DFT results

crystal	case	functional	remark	result
BaTiO3 perovskite (2 Er_Ti + 1 O vacancy per 8 f.u.)	stress-free P1 cell, most stable ordering found, pseudocubic frame with a ≤ b ≤ c, single-domain state at 0 K, strain held fixed	r2SCAN+rVV10 with PBEsol's Born charges and ε∞	this method missed its lab check	lowest principal static dielectric constant 22.7; second-largest eigenvalue of the total (electronic + ionic) dielectric tensor 27.0; largest eigenvalue of the static dielectric tensor 28.2
OH/H-terminated Si(100)-(2×1) (one of each per dimer, all OH on the same side of the dimer row)	intact adsorbed 1,3-dimethylimidazol-2-ylidene, coverage = 0.85/nm2	r2SCAN on r2SCAN+rVV10 geometries	the surface is metastable, as it has a lower form; at best metastable, as a reacted form is lower	ΔVL on adsorption with respect to the adsorbate-free substrate -1.22 eV
Si-Si bond cleavage in SiF3-SiH2F (a cluster model of silicon) by OH⁻ in aqueous solution	associative attack at 1 molar etchant, with 3 more water molecules included explicitly	r2SCAN-D4/SMD//B3LYP-D4	this method missed its lab check	free-energy difference at 25 °C (first intermediate, an adduct, minus separated reactants) -84.6 kJ mol⁻¹; free energy of the second transition state (Si–Si bond breaking) with respect to the isolated reactants at 25 °C -7.8 kJ mol⁻¹; Gibbs energy of the 2nd intermediate with respect to the infinitely separated reactants at 25 °C (bond ruptured, new group attached to the centre) -25.1 kJ mol⁻¹; Gibbs energy ΔG of transition state 3 (involving 2 hydrogen transfers) at 25 °C referenced to the reactants at infinite separation -27.2 kJ mol⁻¹; ΔG_PC relative to isolated reactants (T = 25 °C) -194.7 kJ mol⁻¹
amorphous indium gallium oxide with an atomic In:Ga ratio of 2:1	O atom (bonded to 3 In and 1 Ga; 2.85 Å from the defect) at an O vacancy holding one H (charge +1; as H on metal; the missing O was bonded to 2 In and 2 Ga; nearest metals Ga at 1.8 Å, In at 2.2 Å, Ga at 2.3 Å, In at 2.4 Å and Ga at 3.4 Å)	HSE06 on r2SCAN geometries	such values missed their lab check; a learned potential made the glass; the structure isn't a minimum in HSE06	NQCC C_Q for ¹⁷O -2.74 MHz